Computed values

r²SCAN gives As₂BGa₃N₂ in Cm (remark: without LO-TO splitting) a highest zone-center phonon of 811 cm⁻¹. r²SCAN gives Y3PdAl3Si2 in P-62m a formation energy of -0.9 eV per atom. r2SCAN+D3(BJ) gives BaRaCaWO6 in F-43m (remark: without LO-TO splitting) a highest zone-center phonon of 834 cm⁻¹. GGA-PBEsol gives BaINaO₆Sr in F4̄3m a shear modulus (Hill average) of 47.94 GPa, a Young's modulus (Hill average) of 121.8 GPa, a highest zone-centre vibration of the computed cell of 731.8 cm⁻¹, a Poisson's ratio (Hill average) of 0.271, a longitudinal speed of sound in a polycrystal of 5.193 km/s and a transverse speed of sound in a polycrystal of 2.911 km/s. GGA-PBEsol predicts that HgSc₈ZnZr₂ in I4/mmm (+1% axial strain in the [110] direction) has a volume of 22 Å³ per atom. PET-OMat-S (machine-learned potential) predicts that Mg₂PbS₃ in P3̄m1 (remark: without LO-TO splitting) has a highest zone-center phonon of 340 cm⁻¹. rVV10 gives MnTeF in P3m1 (remark: not the ground state) a magnetic moment of 1.4 μB per atom. r²SCAN predicts that Al₂AsIn₂P₃ in P3m1 has a volume of 24 Å³ per atom. PET-OMat-S (machine-learned potential) predicts that Hf₂Mn in I4/mmm has a lowest optical phonon at the zone centre (negative if imaginary) of 82.87 cm⁻¹. r2SCAN+D3(BJ)-ATM gives strontium aluminate in Pnma a formation energy of -3.2 eV per atom. As measured, SrAl2O4 (α, P21) has a formation enthalpy of -2338.9 kJ/mol (298 K). revTPSS gives As₂Cu₃Y in P3̄m1 a density of states within about 0.2 eV of the Fermi level of 0.086 states/eV per atom. r²SCAN predicts that K₂Li₂SnTe₄ in Fmm2 (+3.6% equibiaxial strain in (001)) has a calculated band gap of 1.5 eV.